DFT results

Within rev-vdW-DF2, the Rh(acac)* + H* ⟶ Rh* + Hacac* step on Rh(100) (Hacac: acetylacetone (enol), acac: acetylacetonate) (remark: this method missed its lab check) is found to have a reaction barrier referenced to the separately adsorbed reactants of 1.16 eV.
Within rev-vdW-DF2, the reaction Mo(CH2CHCH2)Cp(CO)2* + H* → Mo(CH2CHCH2)(CO)2* + CpH* on Mo(321) (remark: this method missed its lab check; an adsorbate's ring lies on the surface, and has nearly left its metal; the barrier may be far too high, as the path may not begin at the reactant's lowest pose; only an estimate, as no saddle converged) is found to have a reaction barrier referenced to the separately adsorbed reactants of 1.22 eV.
Within RPBE//rev-vdW-DF2, the reaction dmap* + HI* → Hdmap* + I* on Cu(111) (Hdmap: 1-dimethylamino-2-propanol, dmap: 1-dimethylamino-2-propoxide) (remark: a lower path, on which other bonds change too, may exist) is found to have a reaction barrier referenced to the separately adsorbed reactants of 0.51 eV.
the step AlI3* + CuCl* → AlClI3* + Cu* on θ-CuAl2(101) terminated by Al/Cu was studied in RPBE//rev-vdW-DF2 (remark: the path's real top is probably higher; only an estimate, as no saddle converged; further bonds break past the saddle), where its reaction barrier referenced to the separately adsorbed reactants equals 0.60 eV.
Within RPBE//rev-vdW-DF2, the reaction Ir(MeCp)(cod)* + O* → Ir(cyclo[C(CH2)CHCHCHCH])(cod)* + OH* on Ir(211) precovered with 7.7 O per nm² (1.82 nm² cell, cod: 1,5-cyclooctadiene) (remark: an adsorbed state may be short-lived) is found to have a reaction barrier referenced to the separately adsorbed reactants of 1.12 eV.
the reaction Hf(CH3O)(MeCp)2(CH3)* + H* → Hf(CH3O)(MeCp)2* + CH4* on Si-terminated HfSi(210) (axes b < c < a) was studied in rev-vdW-DF2 (remark: this method missed its lab check), where its reaction barrier referenced to the separately adsorbed reactants equals 1.81 eV.
Within rev-vdW-DF2, the reaction Ru(Me-amd)2(CO)2* + O* → Ru(CH3NC(CH3)NCH2)(Me-amd)(CO)2* + OH* on Ru(0001) precovered with 7.5 O per nm² (1.59 nm² cell, Me-amd: N,N'-dimethylacetamidinate) (remark: this method missed its lab check on clean surfaces' barriers) is found to have a reaction barrier referenced to the separately adsorbed reactants of 1.64 eV.
Within r2SCAN+rVV10//rev-vdW-DF2, the reaction Ti(CH3)Cl3* + Si* → Ti(CH3)Cl2* + SiCl* on Si-terminated C54-TiSi2(111) precovered with 8.8 Si per nm² (1.36 nm² cell) (remark: the same calculation in rev-vdW-DF2 missed its lab check on clean surfaces' barriers; the barrier may be too low, as DFT didn't follow the whole path; DFT didn't follow the whole path) is found to have a reaction barrier referenced to the separately adsorbed reactants of 0.29 eV.
the reaction Sc(Me-amd)2* + H* → Sc(Me-amd)* + HMe-amd* on Sc/Si-terminated ScSi(010) (axes c < a < b) (HMe-amd: N,N'-dimethylacetamidine, Me-amd: N,N'-dimethylacetamidinate) was studied in RPBE//rev-vdW-DF2 (remark: the saddle is only one stage's, and another may be higher; DFT didn't follow the whole path), where its reaction barrier referenced to the separately adsorbed reactants equals 2.65 eV.
Within optB88-vdW//rev-vdW-DF2, the reaction CCHCHO* + O* → CCHCO* + OH* on Pt(111) (remark: the same calculation in rev-vdW-DF2 missed its lab check) is found to have a reaction barrier referenced to the separately adsorbed reactants of 1.43 eV.
the reaction Ni(dmap)* + H* → Ni* + Hdmap* on Al-terminated Ni2Al3(10-11) (Hdmap: 1-dimethylamino-2-propanol, dmap: 1-dimethylamino-2-propoxide) was studied in RPBE//rev-vdW-DF2 (remark: the saddle is only one stage's, and another may be higher; DFT didn't follow the whole path), where its reaction barrier referenced to the separately adsorbed reactants equals 2.17 eV.
Within RPBE//rev-vdW-DF2, RuH2(PF3)4* + H* → RuH(PF3)4* + H2* on RuAl(100) (Al termination, precovered with 13.6 H per nm²) (1.61 nm² cell) (remark: an adsorbed state may be short-lived; it may split as it lands) is found to have a reaction barrier referenced to the separately adsorbed reactants of 0.42 eV.
the surface reaction ZrBr4* + AlCl3* → AlBrCl3* + ZrBr3* on Al-terminated D0_23-ZrAl3(110) was studied in RPBE//rev-vdW-DF2 (remark: a lower path, on which other bonds change too, may exist; a reactant or product has no intact minimum), where its reaction barrier referenced to the separately adsorbed reactants equals 2.30 eV.
Within r2SCAN+rVV10//rev-vdW-DF2, the reaction Cu(CH3)* + H* → Cu* + CH4* on Al/Cu-terminated η2-CuAl(001) (axes b < c < a) (remark: the same calculation in rev-vdW-DF2 missed its lab check; a lower minimum lies just before the saddle) is found to have a reaction barrier referenced to the separately adsorbed reactants of 1.12 eV.
Within r2SCAN+rVV10//rev-vdW-DF2, the reaction Al(C2H5)3Cl* + TiCpCl2* → Ti(C2H5)CpCl2* + Al(C2H5)2Cl* on Al-terminated Al3Ti(110) (remark: the same calculation in rev-vdW-DF2 missed its lab check; may include the slab's own magnetism; only an estimate, as no saddle converged) is found to have a reaction barrier referenced to the separately adsorbed reactants of 1.81 eV.
the reaction N2H4* + I* → NH2NH* + HI* on Mo/N-terminated β-Mo2N(001) was studied in rev-vdW-DF2 (remark: this method missed its lab check), where its reaction barrier referenced to the separately adsorbed reactants equals 2.06 eV.
the surface reaction of adsorbed SiH4 with adsorbed Br, giving adsorbed SiH3 and HBr, on Si-terminated tetragonal MoSi2(112) carrying 6.5 pre-adsorbed Br per nm² (1.24 nm² cell) was studied in r2SCAN+rVV10//rev-vdW-DF2 (remark: the same calculation in rev-vdW-DF2 missed its lab check on clean surfaces' barriers; the surface itself rearranges; the layer has a lower arrangement that the search missed; the layer rearranges into a higher form than its reference, and a lower one may exist), where its reaction barrier referenced to the separately adsorbed reactants equals 2.22 eV.